compound & space group & system & theory & largest shift of a host atom [Å] \\
\hline
BaVSnF6 & P1 & neutral Sn interstitial, 27-atom cell & PBEsol & 1.119 \\
GaAlNP & Cm & neutral Ga vacancy (next to 2 N), 36-atom cell & r²SCAN & 0.642 \\
orthorhombic Sr$_4$Zn$_3$Si & Pmm2 & neutral hydrogen at an interstitial site, 32-atom host supercell & r²SCAN & 0.186 \\
AuInSn & Cm & neutral Sn interstitial, 36-atom cell & r²SCAN & 0.368 \\
monoclinic BaCrSeO$_6$ & C2 & neutral neon at an interstitial site, 27-atom host supercell & r²SCAN & 0.048 \\
rhombohedral Mg$_2$Cu$_3$Ge & R$\bar{3}$m & neutral boron at an interstitial site, 24-atom host supercell & r²SCAN & 0.711 \\
orthorhombic Ge$_5$Si$_2$C & Cmm2 & neutral silicon monovacancy, 32-atom host supercell & r²SCAN & 0.489 \\
orthorhombic FeAs$_2$O & Pmc2$_1$ & neutral oxygen self-interstitial, 32-atom host supercell & r2SCAN+rVV10 & 1.303 \\
rhombohedral CaAuAl$_4$Ge$_2$ & R$\bar{3}$m & neutral carbon at an interstitial site, 32-atom host supercell & r²SCAN & 0.669 \\
trigonal aluminum selenide (Al$_2$Se$_3$) & P3m1 & neutral hydrogen at an interstitial site, 45-atom host supercell & r2SCAN+D3(BJ) & 0.207 \\
triclinic Zr$_2$TaSe$_5$Te & P1 & neutral tantalum self-interstitial, 36-atom host supercell & r2SCAN+D3(BJ) & 0.289 \\
Rh3Bi2S2 & I213 & neutral Bi interstitial, 28-atom cell & r²SCAN & 2.475 \\
rhombohedral As$_2$SSe$_2$ & R$\bar{3}$m & neutral lithium at an interstitial site, 35-atom host supercell & r2SCAN+D3(BJ) & 0.220 \\
orthorhombic indium arsenate (InAsO$_4$) & Cmcm & neutral oxygen monovacancy (3-fold site), 36-atom host supercell & r²SCAN & 0.249 \\
monoclinic Ga$_2$Al$_2$N$_3$As & Cm & neutral arsenic on the gallium site (site 3 of 4), 32-atom host supercell & r²SCAN & 0.442 \\
ZrSSe & P63mc & neutral O interstitial, 24-atom cell & r2SCAN+D3(BJ) & 1.293 \\